First-principles data

Crystal, Space group, Case, Theory, Calculated minimum vertical band gap [eV], experiment
layered Cs₃Sb₂I₉, -, -, LDA, 1.513, -
ordered Sn₀.₅Si₀.₅O₂, F4̄3m, -, LDA+U, 2.515, -
rhombohedral WS₂, -, -, PBE, 1.913, "smallest direct gap 2.06 eV (3R, 77 K, A exciton transition energy, exciton binding not added)"
ordered W₀.₂₅Mo₀.₇₅S₂, Pmm2, +1% biaxial strain parallel to (010), vdW-DF-C09, 1.329, -